DFT results

Sb₃PS₂Se₄ [No. 8]
functional: rVV10
volume: 27 Å³/atom

Sb₂OSTe [No. 12]
functional: SevenNet-0+D3(BJ) (machine-learned potential)
volume: 24 Å³/atom